Compound	Symmetry	Case	Method	Remark	Result
TiRh3In2	P4/mmm, No. 123	Ta incorporated on the Ti sublattice, 1/4 substitution	r²SCAN	-	density of states within about 0.4 eV of the Fermi level 0.544 states/eV per atom
MgAgCu2	I-4m2, No. 119	neutral Cu on the Ag site, 32-atom supercell, elemental reference states	vdW-DF3-opt1	doubtful: it includes the strain energy of another functional's geometry	formation energy 0.10 eV